YInC3N6 in Cm was studied in r2SCAN meta-GGA, where its In-site bond length averaged over the 7 nearest neighbours equals 2.391 Å.